At the DD-RSH-CAM level, an Au dopant on a Sc site in ScAl7N8 [Cm] (an ordered alloy) (remark: a charge may not be stable; the carriers may be the host's own; a further charge may be stable) shows a highest stable charge q of 2 e.
At the RPBE at r²SCAN's lattice level, the complex formed by a C self-interstitial and an interstitial F atom in 4H-SiC (4H polytype, charge -2, Cs symmetry) (remark: further local modes may be missing) shows a carbon–carbon bond distance in the defect centre of 1.449 Å and a mean F–Si distance (defect F to 3 Si neighbours) of 1.928 Å.
According to harmonic transition-state theory on optB88-vdW//rev-vdW-DF2, the decomposition of adsorbed SiH2I2 to adsorbed SiHI2 and adsorbed H on silicon-terminated C54 TiSi2(111) with 5.9 preadsorbed iodine atoms per square nanometer (1.36 nm² cell) (remark: the same calculation in rev-vdW-DF2 missed its lab check on clean surfaces' barriers; the layer has a lower arrangement that the search missed; the surface itself rearranges; only an estimate, as no saddle converged) has a base-10 logarithm of the forward reaction rate constant in s⁻¹ at 200 °C of -2.4, a base-10 logarithm of the forward reaction rate constant in s⁻¹ at 300 °C of 0.1, a base-10 logarithm of the forward reaction rate constant in s⁻¹ at 400 °C of 1.9 and a base-10 logarithm of the reaction probability per incident gas molecule at 300 °C, if not blocked by the layer of -11.3.
According to r²SCAN+rVV10, the band of the antisymmetric C-H stretch of CH3 bonded to Si (6 modes per cell) at the reacting site before the step O-H* + HfCl4 → O-HfCl3* + HCl on α-cristobalite SiO2(101) with 2.4 OSiMe3 and 2.4 OH per nm² (1.6 nm² cell) (remark: such values missed their lab check in r2SCAN+rVV10; one of several forms of this termination) has a harmonic frequency ω of the band's lowest-frequency mode of 3094 cm^-1, an upper end of the band's harmonic frequency range of 3121 cm^-1, a vibrational wavenumber (harmonic, probing field normal to the surface) of 3100 cm^-1 and a harmonic vibrational wavenumber for polarisation in the surface plane of 3110 cm^-1.